{"compound": "ordered Sn₀.₂Si₀.₈C", "space_group": "I4̄m2", "system": "[110], [001] shear strain component = +2.25%", "method": "MACE-MPA-0+D3(BJ) (machine-learned potential)", "strain energy per atom [meV/atom]": 2.938, "shear stress component [GPa]": 3.700}
{"compound": "bcc Fe", "space_group": "Im3̄m", "system": "[001] axis strained uniaxially by -1.2%", "method": "EAM (force field)", "strain energy per atom [meV/atom]": 0.686, "applied uniaxial stress (σ > 0 for tension) [GPa]": -1.540}
{"compound": "CaSrTi2O6", "space_group": "Pmm2", "system": "-0.5% biaxial strain in the (001) plane", "method": "r²SCAN", "strain energy per atom [meV/atom]": 0.581, "avg. in-plane stress (+ = tension) [GPa]": -1.565}
{"compound": "rock-salt AgCl", "space_group": "Fm3̄m", "system": "(110) biaxial strain, ε = +1.5%", "method": "GGA-PBEsol", "strain energy per atom [meV/atom]": 1.013, "avg. in-plane stress (+ = tension) [GPa]": 0.571}
{"compound": "In₄AlP₂Sb₃", "space_group": "R3m", "system": "(0001) biaxial strain, ε = +2.25%", "method": "DFT-LDA", "strain energy per atom [meV/atom]": 9.635, "avg. in-plane stress (+ = tension) [GPa]": 2.291}
{"compound": "VSnS4", "space_group": "P3m1", "system": "-1.5% biaxial strain in the (0001) plane", "method": "PET-OMat-S+D3(BJ) (machine-learned potential)", "strain energy per atom [meV/atom]": 4.029, "avg. in-plane stress (+ = tension) [GPa]": -2.190}
{"compound": "Co3PtGeSi3", "space_group": "R3", "system": "+1.2% biaxial strain in the (0001) plane", "method": "PET-MAD-S 1.6 (machine-learned potential)", "strain energy per atom [meV/atom]": 2.567, "avg. in-plane stress (+ = tension) [GPa]": 2.737}
{"compound": "BaSrTi2O6", "space_group": "P4mm", "system": "+1.2% uniaxial strain along [100]", "method": "r2SCAN+D3(BJ)", "strain energy per atom [meV/atom]": 1.413, "applied uniaxial stress (σ > 0 for tension) [GPa]": 3.034}